DFT results

We ran r²SCAN+rVV10 on a cluster of 3 Zn atoms on α-cristobalite SiO2(101) terminated by 2.4 OSi(CH3)3 and 2.4 OH groups per square nanometer (lowest-energy geometry found, no chemical reaction with the support) (remark: this method missed its lab check; an atom lies within the surface; may include a change of the surface itself; includes the cost of raising sunken adatoms to the surface) and found that its dissociation energy for loss of one atom as an isolated adatom is 0.28 eV.